Within r2SCAN linear response, CaTcO3 in Pm-3m is found to have a spin-wave bandwidth (linear response) of 261 meV, a Curie-Weiss temperature from linear response of -1138 K and a magnon velocity from linear response of 89.7 km/s.
Within DFT (r2SCAN), Ti4Au4N3 in R-3m is found to have a shear modulus G of 68.8 GPa and a tensile modulus of 184 GPa.
Ba2TiOF6 in Cc was studied in hybrid DFT (HSE06), where its calculated VBM–CBM gap equals 6.0 eV.
La2Pd2In in P4/mbm was studied in DFT (PBE), where its total magnetic moment per atom equals 0.0 μB/atom.
Li2VF4 in Imma was studied in r2SCAN+U, where its total magnetic moment per atom equals 0.0 μB/atom.
Rb3VO4 in I-43m was studied in DFT (r2SCAN), where its total magnetic moment per atom equals 0.0 μB/atom.
Within r2SCAN+rVV10, Ge3O4F4 in P2_1 is found to have a shear modulus G of 31 GPa and a tensile modulus of 76 GPa.
Within DFT (r2SCAN), Li4MgSn2S7 in Cc is found to have a calculated density of 2.73 g/cm3, a decomposition energy ΔE_d (compound minus competing phases) of -1 meV atom⁻¹ and a cohesive energy (E_coh) of 3.66 eV per atom.
Within DFT (PBE), FeNiGa in P6_3/mmc is found to have a calculated density of 8.28 g/cm3, a decomposition energy ΔE_d (compound minus competing phases) of 79 meV atom⁻¹, a cohesive energy (E_coh) of 4.29 eV per atom and a total DOS at the Fermi energy of 1.03 per eV per atom.
Mn2NiAuBi2 in P-4m2 was studied in DFT (r2SCAN), where its maximum magnetic moment on an individual atom equals 4.24 Bohr magnetons, its magnetization equals 0.83 T, its abs((N_↑ − N_↓)/(N_↑ + N_↓)) at E_F equals 62 % and its magnetic energy difference ΔE = E_other − E_FM (lowest-energy other order) equals 92.6 meV per magnetic atom.
Within DFT (r2SCAN), CoRuO4 in Cmmm is found to have a volume per atom of 9 Å3/atom.
Ho3Au3Sb4 in I-43d was studied in DFT (PBE), where its calculated density equals 10.73 g/cm3 and its decomposition energy ΔE_d (compound minus competing phases) equals -51 meV atom⁻¹.
Within vdW-DF3-opt2, ScHI in R-3m is found to have a volume per atom of 20 Å3/atom.
LaPdSb in P6_3/mmc was studied in r2SCAN+rVV10, where its calculated density equals 8.07 g/cm3, its decomposition energy ΔE_d (compound minus competing phases) equals -95 meV atom⁻¹, its cohesive energy (E_coh) equals 5.09 eV per atom and its total DOS at the Fermi energy equals 0.18 per eV per atom.
W4Al in R-3m was studied in DFT (PBE), where its ΔH_f equals 0.0 eV per atom.
Co2CrCl6 in C2/m was studied in a test of r2SCAN+U+rVV10's magnetic order (no splitting calculated), where its average altermagnetic spin splitting (HSE06) equals 0.000 eV.
Within DFT (r2SCAN), InPaF6 in R-3m is found to have a calculated density of 5.11 g/cm3 and a cohesive energy (E_coh) of 5.21 eV per atom.
Sr(SeCN)2 in C2/c was studied in r2SCAN+rVV10, where its bulk modulus B equals 29 GPa.
Within r2SCAN+U+rVV10, SrMn2O4 in P2_1/m is found to have a calculated density of 5.40 g/cm3 and a decomposition energy ΔE_d (compound minus competing phases) of 56 meV atom⁻¹.
ordered Na0.2Li0.8F in I4/m was studied in DFT (r2SCAN), where its shear modulus G equals 48.6 GPa and its tensile modulus equals 118 GPa.
Within DFT (r2SCAN), monazite-(Nd) (NdPO4) is found to have a calculated density of 5.39 g/cm3 and a decomposition energy ΔE_d (compound minus competing phases) of -174 meV atom⁻¹. As measured, it has a density of 5.43 g/cm³ (monazite, natural mineral, calculated from cell).
Within r2SCAN linear response, Monte Carlo, RbMnCl3 in Pm-3m (transition: Néel) is found to have a T_N (linear response) of 144 K. As measured, it has a Néel temperature of 112.5 K (cubic, high-pressure phase).
orthoferrite YbFeO3 was studied in r2SCAN+U (remark: the magnetic order is undecided), where its maximum magnetic moment on an individual atom equals 3.94 Bohr magnetons, its magnetization equals 0.21 T and its magnetic energy difference ΔE = E_other − E_FM (lowest-energy other order) equals -102 meV per magnetic atom. Measurements on it find a saturation magnetisation of 0.0143 T (orthorhombically distorted perovskite).
Within PBE disordered spins, mean field, full-Heusler Co2TiGe (transition: Curie) is found to have a mean-field Curie temperature from disordered local moments of 453 K.